Simulation summary

1. TiMn in Fd-3m: r2SCAN titanium 3d density of states at the Fermi energy per eV per titanium atom 0.86, manganese 3d density of states at the Fermi energy per eV per manganese atom 0.34
2. Al4Fe5Si in P4/mmm: r2SCAN iron 3d density of states at the Fermi energy per eV per iron atom 0.60, aluminum 3p density of states at the Fermi energy per eV per aluminum atom 0.12, silicon 3p density of states at the Fermi energy per eV per silicon atom 0.065
3. U2N2Te in I4/mmm: r2SCAN uranium 6d density of states at the Fermi energy per eV per uranium atom 0.054, uranium 5f density of states at the Fermi energy per eV per uranium atom 0.93, nitrogen 2p density of states at the Fermi energy per eV per nitrogen atom 0.013, tellurium 5s density of states at the Fermi energy per eV per tellurium atom 0.002, tellurium 5p density of states at the Fermi energy per eV per tellurium atom 0.065
4. Ni2ZrY2 in Immm: r2SCAN yttrium 4d density of states at the Fermi energy per eV per yttrium atom 1.00, zirconium 4d density of states at the Fermi energy per eV per zirconium atom 1.04, nickel 3d density of states at the Fermi energy per eV per nickel atom 0.38
5. Co7Ni9 in Pm-3m: r2SCAN cobalt 3d density of states at the Fermi energy per eV per cobalt atom 0.96, nickel 3d density of states at the Fermi energy per eV per nickel atom 0.85
6. SrY2Ru in P4/mmm: r2SCAN strontium 4d density of states at the Fermi energy per eV per strontium atom 0.16, yttrium 4d density of states at the Fermi energy per eV per yttrium atom 0.11, ruthenium 4d density of states at the Fermi energy per eV per ruthenium atom 0.061
7. Ga2Fe3 in C2/m: r2SCAN iron 3d density of states at the Fermi energy per eV per iron atom 0.59, gallium 4s density of states at the Fermi energy per eV per gallium atom 0.034, gallium 4p density of states at the Fermi energy per eV per gallium atom 0.18
8. CuCa2Ba in P4/mmm: r2SCAN barium 5d density of states at the Fermi energy per eV per barium atom 0.61, calcium 3d density of states at the Fermi energy per eV per calcium atom 0.40, copper 3d density of states at the Fermi energy per eV per copper atom 0.040